DFT results

Compound	Space group	Theory	Remark	Heat of formation [eV atom⁻¹]
MgCrO2 (magnesium chromium oxide)	P4/mmm, #123	BLYP	not the ground state	-2.11
Hf3AgGa2	P4/mmm	optPBE-vdW	-	-0.25
intermetallic HfAgGa	P-6m2, #187	r²SCAN	-	-0.26
intermetallic CaAu2Ga3	P6/mmm, #191	BLYP	-	-0.38